First-principles data

Crystal & Space group & System & Method & Remark & Result \\
\hline
Si(001)-(2×1):H surface & - & band of the Ge-H stretch of GeH bonded to Ge and two Si (2 modes per cell) at the reacting site after the step H* + H* → H2(g) (with one atom from each of two neighbouring top atoms that aren't dimerised (GeH-H and GeH-H); each site atom also has an outer H), lateral cell size 2.4 nm² & rev-vdW-DF2 & the product may have lower forms & mean length of the stretching bonds 1.553 Å \\
low-density amorphous InGaZnO$_4$ (5.53 g/cm³) & - & Ga atom (bonded to 5 O at 1.85 to 2.26 Å), no defects, quench #8 & HSE06 on r2SCAN geometries & such values missed their lab check; a learned potential made the glass & quadrupole coupling C_Q of ⁷¹Ga 26.3 MHz \\
amorphous SiO$_2$ film surface with an areal OH density of 4.1/nm² & - & full inhibitor layer of phenylphosphonic acid (bound by PhPO3H2 + OH* → PC6H6O3* + H2O), 1.45 nm² periodic slab, molecular surface concentration 3.4 nm⁻² & rev-vdW-DF2//r2SCAN+rVV10 & r2SCAN+rVV10 missed its lab check on layers' densities and losses; one patch of a glass that a learned potential made; the slab has a lower form & mean reaction energy per molecule -0.65 eV; reaction energy of putting back the most weakly held molecule -0.23 eV \\
hexagonal SiC & P6$_3$mc, No. 186 & knocked-on silicon atom, 4H, [-0.2 -0.8 1 0.35] PKA from one of the symmetry-inequivalent sites, CN = 4 (C), 192-atom box, 0 K, 54° off a NN direction, impact parameter b = 0.7 Å for Si at 4.3 Å downrange & r2SCAN molecular dynamics & - & greatest kinetic energy of any other atom (after a recoil of 11.9 eV) 2.5 eV; greatest kinetic energy of any other atom (after a recoil of 14.3 eV) 2.2 eV; greatest kinetic energy of any other atom (after a recoil of 17.2 eV) 2.6 eV; greatest kinetic energy of any other atom (after a recoil of 20.6 eV) 2.5 eV; greatest kinetic energy of any other atom (after a recoil of 24.8 eV) 2.4 eV; greatest kinetic energy of any other atom (after a recoil of 29.7 eV) 3.1 eV \\
gaseous Zn(CH2Ph)Cl & - & name: (benzyl)chlorozinc & ωB97M-V//ωB97X-D3(BJ) & - & Zn 4s share of the extra electron's orbital in the relaxed anion 47 %; C 2p share of the extra electron's orbital in the relaxed anion 19 %; Cl 3p share of the extra electron's orbital in the relaxed anion 7 %; share of the extra electron's orbital in the relaxed anion that lies outside the free atoms' occupied shells 22 %; root-mean-square radius of the extra electron's orbital in the relaxed anion 2.4 Å \\
atomic F adsorbed on Ru(0001), with a quarter layer of O in hcp hollows (2×2) & - & 0.99/nm² coverage & vdW-DF2 & not checked against measurements & adsorption energy (negative if bound) -3.96 eV; adsorption energy (against half a free F2 molecule) -3.05 eV \\
reaction Co(EtCp)2* → Co(cyclo[C(CHCH3)CHCHCHCH])(EtCp)* + H* on Si-terminated CoSi2(111) & - & - & rev-vdW-DF2 & the barrier may be too low, as DFT didn't follow the whole path & C-H distance in the transition state (breaking bond) 1.86 Å; magnitude of the transition state's imaginary frequency (rigid slab) 260 cm-1; net Bader charge on the adsorbate in the transition state -0.28 e; zero-point correction to the forward barrier -0.23 eV \\
am-Al$_2$O$_3$ with a surface OH concentration of 7.2 per nm² & - & C atom (bonded to 2 H, C and Si) of intact adsorbed Si(nPr)Cl3, adsorption density 0.90 nm⁻² & r2SCAN ΔSCF on r2SCAN+rVV10 geometries & not checked against measurements; one small patch, and a learned potential made the glass; the surface is metastable, as it has a lower form; at best metastable, as a reacted form is lower; a bond of the surface opens & core-level C 1s binding-energy shift (relative to C bonded to 2 H, C and Si in gaseous Si(nPr)Cl3) -1.33 eV; initial-state part of the C 1s shift (relative to C bonded to 2 H, C and Si in gaseous Si(nPr)Cl3) -0.51 eV; final-state (screening) part of the C 1s shift (relative to C bonded to 2 H, C and Si in gaseous Si(nPr)Cl3) -0.82 eV \\
(100) 180° domain wall in tetragonal PbTiO$_3$ & - & -2% in-plane biaxial strain, polar axis out of plane & HSE06 on r2SCAN+rVV10 geometries & not checked against measurements & calculated band gap (of a single domain, on the supercell's k-mesh) 2.98 eV; calculated band gap (with the walls, on the supercell's k-mesh) 2.92 eV; valence band edge relative to a single domain's -0.01 eV; conduction band edge relative to a single domain's -0.06 eV \\
In-terminated InP(001) capped with Al$_2$O$_3$ & - & Al atom (bonded to 4 O at 1.75 to 1.84 Å; 1.1 Å into the amorphous Al2O3 from the interface) in a stack & PBEsol ΔSCF on HSE06 geometries & atoms' shifts narrowly missed their lab check; one small model of the interface; the frozen core made Al's shifts 12% off in test molecules & core-level Al 2p binding-energy shift (relative to the mean line inside the amorphous Al2O3) -0.21 eV; initial-state part of the Al 2p shift (relative to the mean line inside the amorphous Al2O3) -0.01 eV; final-state (screening) part of the Al 2p shift (relative to the mean line inside the amorphous Al2O3) -0.20 eV \\
monoclinic HfO$_2$ & P2$_1$/c, No. 14 & H interstitial defect, spin state with total moment 1 μB for defect charge 0 and 0 μB for defect charge -1 & DFT (r2SCAN) & one charge is never the lowest (negative U); the host also self-traps holes; such barriers missed their lab check, and real ones can be far lower & Marcus capture barrier (hole capture at charge -1) 0.01 eV \\
Ir(cyclo[CCHCHCHCH])(C$_2$H$_4$)$_2$/Ir(111) & - & - & optB88-vdW//rev-vdW-DF2 & the same calculation in rev-vdW-DF2 missed its lab check & formation energy (against Ir(s), CH4(g) and H2(g)) 7.58 eV \\
fluorinated β-Ga$_2$O$_3$(010) with 11.6 F/nm² & - & ligand transfer F* + AlCl(CH3)2 → CH3* + AlFCl(CH3), which hands CH3 to a top Ga atom (originally bonded to 3 F and 2 O), lateral cell area of 1.37 nm² & r2SCAN+rVV10 & this method missed its lab check on barriers; a higher saddle may lie on the way; the saddle covers only a later part of the step; the saddle may be that of another motion; the surface is metastable, as it has a lower form & activation barrier (from the start of the path) 0.09 eV; transition-state energy (relative to the separated reactants) -2.61 eV; overall barrier (largest rise from any state to a later one, desorption included) 1.89 eV \\
orthorhombic ZrIr & Cmcm, No. 63 & after r2SCAN structural relaxation, unit cell with a < c < b & DFT (r2SCAN) & - & product ρλ of resistivity and mean free path (constant mean free path, along a) 9.62 ×10⁻¹⁶ Ω m²; product ρλ of resistivity and mean free path (constant mean free path, along b) 47.2 ×10⁻¹⁶ Ω m²; product ρλ of resistivity and mean free path (constant mean free path, along c) 20.6 ×10⁻¹⁶ Ω m²; product ρλ of resistivity and mean free path (constant mean free path, from the conductivity's mean over directions) 17.3 ×10⁻¹⁶ Ω m² \\
beta-Si$_3$N$_4$ & P6$_3$/m, No. 176 & complex formed by a substitutional Hf impurity at the Si site and a substitutional P impurity at the Si site, charge -3, C1 symmetry, atom: the defect's P, with 2 N as neighbours & HSE06 at r2SCAN's lattice & further local modes may be missing & single-atom (Einstein) wavenumber (stiffest axis, with all other atoms held) 422 cm-1 \\
H adatom on free-standing monolayer GaS & - & - & rev-vdW-DF2 & the same atoms are lower as another defect; not checked against measurements & binding energy of the free neutral atom to the sheet (positive if bound) 0.65 eV \\
AlI3 adsorbed on Al/Sc-terminated Al3Sc(111) & - & - & RPBE//rev-vdW-DF2 & the same calculation in rev-vdW-DF2 missed its lab check on binding energies & harmonic free energy of adsorption at 10 Pa (200 °C) 0.03 eV; harmonic free energy of adsorption at 10 Pa (300 °C) 0.29 eV; harmonic free energy of adsorption at 10 Pa (400 °C) 0.55 eV \\
gas-phase PCl$_2$(NCO) fragmentation yielding PCl$_2$ and NCO & - & - & r2SCAN-D4//ωB97X-D3(BJ) & not checked against measurements & bond dissociation energy at 0 K 3.42 eV \\
Al-doped rutile TiO$_2$ with 2 Al replacing Ti and 1 O vacancy per 8 formula units & - & (110) film, biaxial strain ε = +2%, minimum-energy configuration among those sampled, Cm space group, ideal rutile coordinates with a ≤ b & r2SCAN+rVV10 & not checked against measurements; the cell is polar, so this may be a frozen ferroelectric's response; undoped rutile TiO2 comes out much too soft; includes local shifts around the defects & ionic polarization from formal charges 14.5 μC/cm² \\
aqueous conversion of [InCl4(H2O)2]⁻ (distorted octahedral, singlet) to [InCl4]⁻ (tetrahedral, singlet) & - & equation balanced using liquid H2O & PBE0-D3(BJ)/SMD//B3LYP-D4 with no outer waters & not checked against measurements & standard Gibbs energy change at 25 °C -23.5 kJ/mol \\
boron-doped wurtzite AlN (16.7% of cation sites) with dopants only in alternate basal planes & - & Al$_{40}$B$_8$N$_{48}$ cell relaxed to zero stress, P reversal in 48 f.u., lowest-energy path obtained with no constraints imposed & DFT (r2SCAN) & not checked against measurements & switching barrier 72.9 meV per formula unit \\
gas-phase dissociative ionization e⁻ + Nb(NtBu)Br3 → Nb(NtBu)Br2⁺ + Br + 2 e⁻ & - & - & ωB97M-V//ωB97X-D3(BJ) & not checked against measurements & thermochemical threshold energy at 0 K 11.35 eV \\
cubic Mo & Im-3m, No. 229 & unsupported (100) film with a thickness of 0.63 nm, made, 4 atomic layers thick, top surface covered by an ordered nitrogen overlayer at 10.1 atoms nm⁻², T = 300 K, current ∥ [001] & PBEsol on rescaled r2SCAN geometries & not checked against measurements; functionals differ widely on its moments & ballistic conductance per width (Fermi level shifted by -0.2 eV) 8.91 G₀/nm; ballistic conductance per width (Fermi level shifted by -0.1 eV) 9.89 G₀/nm; ballistic conductance per width (Fermi level shifted by +0.1 eV) 10.8 G₀/nm; ballistic conductance per width (Fermi level shifted by +0.2 eV) 10.8 G₀/nm \\
hexagonal BN & - & substitutional Hf impurity at the B site, dopant-favourable growth limit, (Δμ_Hf, Δμ_B) = (-2.45, -1.24) eV with respect to the elements & r2SCAN+rVV10 with HSE06 band edges & not converged with the cell's size; not checked against measurements & formation energy with Fermi level at valence band top (charge +1) 1.81 eV; formation energy with Fermi level at valence band top (charge 0) 5.67 eV; formation energy with Fermi level at valence band top (charge -1) 10.35 eV; formation energy with Fermi level at valence band top (charge -2) 15.99 eV; formation energy with Fermi level in mid gap 4.57 eV \\
oxygen interstitial defect in amorphous In-Ga-Zn oxide of metal composition In:Ga:Zn = 2:3:1 & - & at a site where it rests at charge 0 as a peroxide ion, with O bonded to Ga at 2.11 Å, In at 2.20 Å, In at 2.54 Å, and O bonded to Ga at 2.16 Å, In at 2.17 Å, In at 2.48 Å, Fermi level at the conduction band minimum, against ½O2 & HSE06 (relaxed in HSE06) & a learned potential made the glass; not checked against measurements, and a related check on crystals missed; one site in one model; includes a lasting rearrangement of the glass & formation energy (charge -2) -1.60 eV \\
an O vacancy near the interface of amorphous Al2O3 on amorphous InGaZn4O7 & - & 1.0 Å into the amorphous InGaZn4O7 from interface 1, total charge +2, reaction: H in the O vacancy + H on a nearby anion → the vacancy + H2 & HISS & one path at one site in one model; not checked against measurements & forward barrier 1.00 eV; reverse barrier 0.66 eV; reaction energy (final less initial state) 0.34 eV \\
SiCl$_2$ on Ni(111) & - & - & rev-vdW-DF2 & - & shortest bond from adsorbate Cl to surface Ni 2.48 Å; shortest bond from adsorbate Si to surface Ni 2.18 Å; longest Cl-Si bond length within the adsorbate 2.17 Å \\
w-Al$_{0.67}$Sc$_{0.33}$N with Zn at 12.5% of the metal sites and charge-balancing vacancies at 4.17% of the N sites & - & zero external stress, random alloy modelled by one Al$_{26}$Sc$_{16}$Zn$_6$N$_{46}$ SQS & DFT (LDA) & - & longitudinal sound speed along c at open circuit 7.71 km/s \\
wurtzite AlN in which Ca replaces 8.33% of the cations and O replaces 8.33% of the anions & - & zero external stress, random alloy modelled by one Al$_{44}$Ca$_4$N$_{44}$O$_4$ SQS & r2SCAN+rVV10 & not checked against measurements & lattice constant a 3.157 Å; lattice constant c 5.000 Å \\
gas-phase reaction SiH3(OEt) → SiH4 + MeCHO & - & - & ωB97M-V//PBE0-D3(BJ) & not checked against measurements & activation enthalpy at 298 K (one step) 290.3 kJ/mol; Gibbs energy of activation at 298 K and 1 bar (one step) 292 kJ/mol; Gibbs energy of activation at 500 K and 1 bar (one step) 292 kJ/mol; Gibbs energy of activation at 700 K and 1 bar (one step) 292 kJ/mol \\
aqueous [Y(C5H7O2)(H2O)6]²⁺ & - & dodecahedral, singlet, ligand bound by 2 carbonyl O; ligand, in any protonation state: acetylacetonate & ωB97M-V/SMD//B3LYP-D4 with no outer waters & - & HOMO energy -8.902 eV; LUMO energy (may be a diffuse state) 0.358 eV; continuum solvation energy -825.0 kJ/mol; dipole moment (about the center of mass) 10.38 D \\
a free-standing (010) film of 6 cation layers cut from antipolar orthorhombic (Pbca) Hf0.5Zr0.5O2 & - & indexed on a 10.0 × 5.2 × 5.1 Å cell, Hf and Zr in alternate planes, with 2 H2O taken up on each face per 51 Å² cell & r2SCAN+rVV10 & not checked against measurements; sensitive to the arrangement of H; the k-mesh can miss a band edge & electron affinity (from the bulk band edge, face with the higher vacuum level) 2.87 eV; electron affinity (from the bulk band edge, face with the lower vacuum level) 2.61 eV \\